Simulation summary

LC-ωPBE-D3(BJ)/SMD//B3LYP-D4 run on oxidation of the Ge–Si bond in Ge(SiH3)2(OH)-SiH3 (a cluster model of SiGe) by aqueous H2O2 in the presence of NH3, nonconcerted oxidation, 3 additional explicit H₂O, 1 M preformed etchant complex (remark: this method missed its lab check) finished: G_rel of the reactant complex (RC) at 25 °C, with the infinitely separated reactants set to zero = 15.0 kJ/mol, ΔG at 25 °C from the separated reactants to the first transition state (Si–O bond formation with hydrogen transfer) = 49.8 kJ/mol, Gibbs free energy of the intermediate (bond intact) relative to the separated reactants at 25 °C = 45.3 kJ/mol, Gibbs energy of the second transition state relative to the separated reactants (Ge-O forms, Ge-Si breaks and O-O breaks, 25 °C) = 80.2 kJ/mol, ΔG_PC relative to isolated reactants (T = 25 °C) = -409.5 kJ/mol
DFT (LDA) run on cation-deficient wurtzite Zn0.67Mg0.33O with 4.17% of cation sites vacant to compensate Sc on 8.33% of cation sites, zero stress, single Zn26Mg16Sc4O48 SQS, homogeneous polarization switching via the nonpolar h-BN-like phase (remark: the same calculation in r2SCAN+rVV10 missed its lab check; real films switch at far lower fields) finished: forward-switching intrinsic E_c, from the steepest gradient of the energy–polarization path = 3.4 MV/cm, homogeneous-switching coercive field from the path's steepest slope, backward = 4.1 MV/cm
DFT-r2SCAN run on amorphous oxide with a metal composition of In:Ga:Zn = 3:2:1, O atom (bonded to 3 In and 1 Ga; 2.84 Å from the defect) at interstitial H (charge -1; as a hydroxyl; nearest metals Ga at 2.4 Å, In at 2.5 Å, In at 2.8 Å, In at 3.0 Å and In at 3.6 Å) (remark: not checked against measurements; a learned potential made the glass; it may ionize in a larger cell; metals trap two of the electrons, and in HSE06 such forms are almost never as stable as charge +1; without the cell's charged background, about 0.2 eV higher per unit of positive charge; with the core hole its sign may differ) finished: initial-state O 1s core-level shift (CLS) from the mean O binding energy in the defect-free film = -0.08 eV, initial-state chemical shift of the O 1s XPS binding energy from the same atom's defect-free value = -0.12 eV
r2SCAN+rVV10 run on OH-terminated amorphous InGaZnO4 (6.9 OH nm⁻²), band of the Hf-Cl stretch of Cl bonded to Hf (the lower in wavenumber of 2 such; one mode per cell) at the reacting site before the step O-H* + O-HfCl3* → (O)2HfCl2* + HCl (earlier: HfCl4 binds at O-H and loses Cl as HCl), 1.2 nm² supercell (remark: such values missed their lab check in r2SCAN+rVV10; one small patch, and a learned potential made the glass; less sure, as it couples to atoms that were held) finished: harmonic vibrational wavenumber ν̃ = 311 cm-1, ν̃_harm with H replaced by ²H = 311 cm-1
DFT-HSE06 run on baddeleyite (O2Zr), pair made of a C-for-O substitution and a Cl-for-O substitution, charge -2, spin 1/2, on the O site with 4 Zr at a mean 2.21 Å and the O site with 3 Zr at a mean 2.09 Å, about C1 symmetry, nucleus: Zr with 6 O at 2.11 to 2.28 Å and 1 Cl at 2.41 Å, with the most spin finished: spin density integrated over the atom's Voronoi cell = 0.388 electrons, s-orbital spin population in the atom's PAW sphere = 0.031 electrons, d-orbital spin population in the atom's PAW sphere = 0.286 electrons, f-electron spin density integrated over the atomic PAW sphere = 0.001 electrons
RPBE//rev-vdW-DF2 run on cyclo[C(CH3)N(CH3)SiN(CH3)] surface species on nickel (111) (remark: the same calculation in rev-vdW-DF2 missed its lab check) finished: energy of formation from CH4(g), NH3(g), SiH4(g) and H2(g) = 5.33 eV
a mean-field microkinetic model on optB88-vdW//rev-vdW-DF2 (worse than guessing on published processes) run on thermal ALD of ZrSi2 on Si-terminated ZrSi2(021) (axes c < a < b) from Zr(CH3)2Cp2, then SiHCl3, then H2, doses: 10 Pa for 2 s then 100 Pa for 10 s then 100 Pa for 10 s, with 5 s purges (remark: this model missed its lab check; the model has no sink for the precursor's carbon, so any that stays limits growth; some by-products' volatility is assumed; saturation is unsure, as dense layers rebuild the surface; no growth of ZrSi2, with solid SiC favoured; that may be false, as this functional puts deposition too far uphill) finished: net growth per cycle of silicon at a deposition temperature of 100 °C = 0.00 atoms/nm², net growth per cycle of zirconium at a deposition temperature of 100 °C = 0.00 atoms/nm²
r2SCAN ΔSCF on HSE06 geometries run on polar-oriented Al0.25Ga0.75N with Si3N4 overlayers, Si atom (bonded to 3 N at 1.72 to 1.82 Å; 1.7 Å from the defect's centre; 0.8 Å into the amorphous Si3N4 from the interface at the N face (000-1) of Al0.25Ga0.75N) at an N vacancy (charge +1; 0.8 Å into the Al0.25Ga0.75N from the interface at the N face (000-1) of Al0.25Ga0.75N) in a stack (remark: atoms' shifts narrowly missed their lab check; one small model of the interface; the frozen core made Si's shifts 12% too large in test molecules) finished: Si 2p chemical shift from the average binding energy in the bulk-like region of the amorphous Si3N4 in the absence of the defect = 0.14 eV
ωB97M-V//ωB97X-D3(BJ) run on the reactant complex of the gas-phase reaction HfCp2Cl2 + cyclo[OSiH2OSiH2OSiH2] → Hf(OSiH2OSiH2OSiH2(cyclo[CHCHCHCHCH]))CpCl2, singlet; second reactant: a molecular model of a siloxane ring of three Si; surface modeled: silica (remark: not checked against measurements) finished: enthalpy relative to the separated reactants at 298 K = -28.4 kJ/mol
DFT-r2SCAN run on amorphous oxide with a metal composition of In:Ga:Zn = 2:1:2, 11 O atoms (those within 4 Å of the defect) at an O vacancy (charge +2; the missing O was bonded to 2 In and 1 Zn; nearest metals In at 2.2 Å, In at 2.3 Å, Zn at 2.5 Å, Zn at 2.9 Å and Ga at 3.5 Å) (remark: not checked against measurements; a learned potential made the glass; without the cell's charged background, about 0.2 eV higher per unit of positive charge) finished: mean initial-state O 1s core-level shift (CLS) in binding energy vs. the same atoms without the defect = 0.48 eV
LAK ΔSCF on r2SCAN geometries run on amorphous In-Ga mixed oxide with a molar In-to-Ga ratio of 2:1, O atom (neighbours Ga at 2.01 Å (which has 5 O), In at 2.14 Å (5 O), In at 2.15 Å (6 O), In at 2.37 Å (6 O)), non-defective cell, melt-quench realization 4 (remark: not checked against measurements; a learned potential made the glass) finished: O 1s binding energy relative to the average for oxygen in the defect-free film = -0.13 eV
r2SCAN+rVV10 run on a free-standing (011) film of 8 cation layers cut from polar orthorhombic (Pca21) Hf0.5Zr0.5O2, polar axis c, Hf and Zr in alternate planes, with 4 H2O taken up on each face and 1 × (H⁺ taken off on the positive face and H⁺ added on the negative face) per 37 Å² cell (remark: not checked against measurements; the bare film is only metastable) finished: reaction energy ΔE_rxn for H2O uptake (per cell, bare-film reference, negative if downhill) = -11.645 eV
HSE06-D3(BJ)//r2SCAN+rVV10 run on LaF3(0001), reaction La(NH2)2* + F* → La vacancy + LaF(NH2)2(g) at a top La atom (originally bonded to 9 F), 1.33 nm² cell (remark: not checked against measurements; a state may be metastable) finished: desorption energy of the volatile etch product = 5.89 eV
r2SCAN molecular dynamics run on α-cristobalite SiO2(101) with 4.9 single silanols per nm² after addition of 0.6 HF per nm², recoil ejection of F from the surface, single recoil event of 8.628 eV, F knocked outward at 0° to the surface normal, starting 1.62 Å below the highest atom, 1 F-Si bond to the substrate, 1.63 nm² supercell at 0 K finished: sphere-integrated magnetic moment on the F after 5.99 fs = 0.00 μ_B, sphere-integrated magnetic moment on the F after 12.99 fs = 0.00 μ_B, sphere-integrated magnetic moment on the F after 19.84 fs = 0.00 μ_B, sphere-integrated magnetic moment on the F after 30.34 fs = 0.27 μ_B, sphere-integrated magnetic moment on the F after 39.34 fs = 0.35 μ_B, sphere-integrated magnetic moment on the F after 51.34 fs = 0.31 μ_B
r2SCAN+rVV10//rev-vdW-DF2 run on reaction NbH3Cp2(g) + 13/3 SiH2I2(g) → NbSi2(s) + cyclo[CH(SiH3)CHCHCHCH](g) + 5/3 CH3CCH(g) + 4/3 SiI2(g) + 1/2 H2(g) + 6 HI(g) (remark: this method missed its lab check, putting depositions too far uphill) finished: reaction energy without zero-point or thermal corrections = 7.86 eV, Gibbs free energy change at 200 °C for gaseous reactants and products each at 1 bar = 3.97 eV, Gibbs free energy change at 300 °C for gaseous reactants and products each at 1 bar = 3.22 eV, Gibbs free energy change at 400 °C for gaseous reactants and products each at 1 bar = 2.47 eV
RPBE run on CdTe in F-43m, uniaxial strain ⊥ (100), zero transverse strain finished: σ_true (tension, ε = 1.2%) = 0.49 GPa, σ_true (tension, ε = 3%) = 1.19 GPa, σ_true (tension, ε = 6%) = 2.28 GPa, σ_true (tension, ε = 9%) = 3.28 GPa, σ_true (tension, ε = 12%) = 4.18 GPa, σ_true (tension, ε = 15%) = 5.00 GPa
r2SCAN molecular dynamics run on 2×1 reconstructed Si0.5Ge0.5(100) surface, each dimer atom bearing one H, with O added at a density of 13.1 per square nanometre, recoil ejection of SiO2(OH)2 from the surface, kick along the outward normal to the group SiO2(OH)2 as a whole with ligands that it shared with its neighbours, which has 1 O-Ge and 1 O-Si bonds to the surface and whose Si lies 1.80 Å below the highest atom, 1.22 nm² cell at 0 K (remark: not checked against measurements; may be off, as the trajectory didn't conserve energy well) finished: residual outward E_trans of escaped SiO(OH)2 (est., E_recoil = 12.43 eV) = 0.10 eV
HSE06-D3(BJ)//r2SCAN+rVV10 run on AgCl(100), reaction Ag* + Cl* + C2H6(g) → Ag(C2H5)* + HCl(g) at a top Ag atom (originally bonded to 4 Cl), 1.81 nm² cell (remark: not checked against measurements; a state may be metastable; the whole slab distorted, so it may not be the real surface) finished: ligand-uptake reaction energy = 2.06 eV
PBE0-D3(BJ)/SMD//B3LYP-D4 with 12 explicit outer waters run on reaction [Te(C6H5O7)(OH)4]⁻(aq) ⇌ [TeO(C6H5O7)(OH)3]²⁻(aq) + H⁺(aq), ligand, in any protonation state: citrate (remark: the same calculation in ωB97M-V/SMD missed its lab check; the method's mean absolute error on like measurements is 2.2 log units) finished: acid ionization constant (pK_a) at 25 °C = 3.6
transition-state theory on PBEsol with r2SCAN+rVV10's prefactor run on a single Mg adatom on Ag(111) (remark: the same calculation in r2SCAN+rVV10 missed its lab check on barriers; only a scale, as the barrier is under 3 kT) finished: hopping rate per path in the easiest direction at 25 °C = 3.9e+11 s⁻¹, hopping rate per path in the easiest direction at 100 °C = 5.4e+11 s⁻¹, hopping rate per path in the easiest direction at 250 °C = 7.9e+11 s⁻¹, hopping rate per path in the easiest direction at 400 °C = 9.7e+11 s⁻¹
r2SCAN+rVV10//rev-vdW-DF2 run on RhCl(CO)2 on Cl-precovered Rh(211) (5.6 Cl/nm²), 1.07 nm² surface supercell (remark: the same calculation in rev-vdW-DF2 missed its lab check on clean surfaces; the layer rearranges into a higher form than its reference, and a lower one may exist; an adsorbed state may be short-lived; it may split as it lands; the slab's lower magnetic state isn't used) finished: weakening of adsorption relative to the clean surface (positive if weaker) = 1.25 eV
r2SCAN-D4/SMD//B3LYP-D4 run on cleavage of the Si–Ge bond by aqueous F⁻ in the Si(GeH3)(OH)2-GeH3 cluster model of SiGe, 1 M etchant, 6 more waters treated explicitly, associative channel (remark: this method missed its lab check; ωB97M-V's barriers for Ge and SiGe are far above those from measured etch rates) finished: activation free energy at 25 °C (largest rise from the reactants or any earlier minimum) = 29.8 kJ/mol, common logarithm of the transition-state theory (TST) rate per bond per second in 1 molar etchant at 25 °C = 7.6
G0W0@ωB97X-D3(BJ)//ωB97X-D3(BJ) run on gaseous NbF2, name: niobium difluoride (remark: not checked against measurements) finished: ionisation energy of occupied level 7, counted from the highest, degenerate levels grouped = 36.0 eV
PBEsol ΔSCF on r2SCAN+rVV10 geometries run on bare monoclinic-phase HfO2 (001) substrate, Cl atom (bonded to Zr) of intact adsorbed ZrCl4, surface concentration Γ = 0.95 nm⁻² (remark: not checked against measurements; the surface is metastable, as it has a lower form; partly dissociated, with a bond stretched by over 18%; a bond of the surface opens) finished: Cl 2p3/2 BE shift (reference: Cl attached to Zr in ZrCl4 vapor) = -2.25 eV
HSE06 + transition-state theory with a kT/h prefactor run on dangling bond of Si3≡Si• type near the Si(001)/SiO2 interface (model 3), 0.8 Å into the Si from interface 2, total charge 0, reaction: Si• + HF → Si-F + H (remark: one path at one site in one model; the released atom ends up bonded, not free; not checked against measurements) finished: log₁₀ of the forward reaction rate (s⁻¹) including zero-point energy at 125 °C = 1.3, log₁₀ of the forward reaction rate (s⁻¹) including zero-point energy at 400 °C = 6.3
HSE06 on r2SCAN geometries run on amorphous In-Zn mixed oxide with a molar In-to-Zn ratio of 2:1, O atom (bonded to 2 In and 2 Zn; 3.70 Å from the defect) at interstitial H (charge +1; as a hydroxyl; nearest metals Zn at 2.4 Å, Zn at 2.5 Å, In at 2.6 Å, Zn at 2.6 Å and Zn at 3.0 Å) (remark: such values missed their lab check; a learned potential made the glass) finished: ¹⁷O quadrupole coupling constant (C_Q) = -3.07 MHz
ωB97M-V//r2SCAN+rVV10 run on MgF2(110), ligand transfer F* + BCl3 → Cl* + BFCl2, which hands Cl to a top Mg atom (originally bonded to 5 F), surface unit cell of 1.58 nm² (remark: not checked against measurements) finished: energy of the most strongly bound state found relative to the separated reactants = -1.25 eV
rev-vdW-DF2 run on H-passivated Ge(111) surface with one H per top-layer Ge, ordered monolayer of the alkene C10H20 (Ge-H* + R-CH=CH2 → Ge-CH2CH2R*, R = octyl), molecular coverage 4.81 nm⁻², 2 per periodic cell finished: gauche defect count of the molecular tails = 0 per cell, average number of bonds formed with the substrate = 1 per molecule, average C–Ge bond length (molecule–surface) = 2.01 angstrom
rev-vdW-DF2 run on elementary step Al(CH3)2BrCl* → Al(CH3)BrCl* + CH3* on the Al-terminated D0₂₃-ZrAl3(110) slab (remark: this method puts whole depositions too far uphill) finished: reaction energy with each species adsorbed separately = -0.47 eV
rev-vdW-DF2 run on bare (111)-oriented Al, band of the antisymmetric C-H stretch of CH2 bonded to C and Ru (2 modes per cell) at the reacting site after the step Ru(dmbd)(CO)3 → Ru(dmbd)(CO)2* + CO* (dmbd = 2,3-dimethylbutadiene), 1.1 nm² supercell (remark: such values missed their lab check in r2SCAN+rVV10; the product may have lower forms) finished: mean harmonic wavenumber weighted by IR intensity = 3077 cm-1
PBE0-D3(BJ) on r2SCAN+rVV10 geometries run on amorphous LaAlO3, reaction Al-O + CH3OH → Al-OCH3 + H-O of one molecule with one Al-O bond, at one 1.72 Å bond picked for a low transition state, with the attacked Al bonded to 4 O, and the leaving O to 1 Al and 2 La at angles of 103° and 143° to the bond (remark: a learned potential made the glass; the attacked bond doesn't fully break) finished: theoretical Γ-point band gap of the product supercell = 6.03 eV
DFT-HSE06 run on an O vacancy with added 2 H near the interface of orthorhombic HfO2(100) on amorphous SiO2, 0.3 Å into the orthorhombic HfO2 from interface 1 (remark: one site in one model; includes a wider rearrangement of the stack; not checked against measurements) finished: binding energy (positive if bound) relative to 2 separate atoms of interstitial H 6.4 Å into the amorphous SiO2 (Fermi level at mid-gap of orthorhombic HfO2) = 1.58 eV